Computed values

InKCs₂Br₂Cl₂ in #10 / HSE06 / calculated band gap 4.02 eV